Calculated properties

r2SCAN+rVV10//rev-vdW-DF2 predicts that the dissociation of adsorbed MoF₅ into adsorbed MoF₄ and F on B-precovered Mo(110) (23.2 B atoms per nm²) (supercell area of 1.12 nm²) (remark: the same calculation in rev-vdW-DF2 missed its lab check on clean surfaces' barriers; a ligand has nearly left the adsorbed molecule; the saddle has no imaginary mode on a rigid slab) has an E_a from the adsorbed reactant of 0.11 eV. PW6B95-D3(BJ)//ωB97X-D3(BJ) predicts that the vapor-phase conversion of WF₆ and SiH₂Cl₂ into WHF₅ and SiHCl₂F by exchange of ligands (remark: not checked against measurements) has an enthalpy of reaction at 298 K of 28.0 kJ/mol. r2SCAN+rVV10 predicts that a single Mo adatom on 3% biaxially tensile-strained Cu(100) has a shortest distance to an Cu atom at the transition state of the lowest-barrier hop of 2.49 angstrom, a vertical distance above the clean surface's outermost atom at the saddle of the minimum-barrier hop of 1.96 angstrom, a q_Bader(TS), lowest-barrier hop of 0.35 e and an adatom local spin magnetic moment, magnitude, by Hirshfeld analysis at the saddle of the minimum-barrier hop of 4.34 μ_B. LDA predicts that polar orthorhombic (Pca21) HfO₂ with Gd on 3.12% of the cation sites and F on 1.56% of the anion sites (no applied stress, one SQS realization with cell contents Hf₃₁GdO₆₃F) (remark: not checked against measurements) has a ⟨ε_∞⟩ of 5.11.